Q: What does r2SCAN give for Ni₃Mg (space group Pm3̄m)?
A: The density is 7.09 g/cm³, the energy above competing phases is 102 meV/atom, the cohesive energy is 3.94 eV/atom and the states at Fermi level is 0.71 per eV per atom.

Task: estimate the r2SCAN+rVV10 result for SrBa₃B₈O₁₆ (space group Pnc2).
Answer: density 3.73 g/cm³, energy above competing phases 24 meV/atom and cohesive energy 6.66 eV/atom

Q: What does r2SCAN give for Hg2Sb2O7 (space group Fd-3m)?
A: The density is 8.94 g/cm³, the energy above competing phases is -58 meV/atom and the cohesive energy is 3.53 eV/atom.

Task: estimate the PBE result for NbNi2B2 (space group C2/m).
Answer: density 7.63 g/cm³, energy above competing phases 119 meV/atom, cohesive energy 6.23 eV/atom and states at Fermi level 0.70 per eV per atom

Task: estimate the r2SCAN+rVV10 result for TcLi₂Cl₆ (space group C2/m).
Answer: density 2.84 g/cm³, energy above competing phases 130 meV/atom, cohesive energy 3.37 eV/atom and states at Fermi level 0.23 per eV per atom

Q: What does PBE give for NiMnAs (space group Pnma)?
A: The density is 7.82 g/cm³, the cohesive energy is 4.12 eV/atom and the states at Fermi level is 0.59 per eV per atom.

Task: estimate the r2SCAN result for SrCaFe2O6 (space group R32).
Answer: density 5.10 g/cm³, energy above competing phases 16 meV/atom, cohesive energy 5.29 eV/atom and states at Fermi level 0.18 per eV per atom

Task: estimate the PBE result for TaCoB2 (space group Pnma).
Answer: density 11.37 g/cm³, cohesive energy 7.05 eV/atom and states at Fermi level 0.42 per eV per atom

Task: estimate the r2SCAN+rVV10 result for Be7BP3 (space group Amm2).
Answer: density 2.28 g/cm³, cohesive energy 4.23 eV/atom and states at Fermi level 0.011 per eV per atom

Task: estimate the r2SCAN result for EuFeC2 (space group Amm2).
Answer: density 7.11 g/cm³, cohesive energy 5.64 eV/atom and states at Fermi level 0.316 per eV per atom

Task: estimate the PBE result for CrCs₂I₂Cl₂ (space group Cmce).
Answer: density 3.76 g/cm³, energy above competing phases 37 meV/atom and cohesive energy 2.92 eV/atom

Q: What does r2SCAN+U+rVV10 give for RuCoNaCl₆ (space group P312)?
A: The density is 3.32 g/cm³ and the energy above competing phases is 19 meV/atom.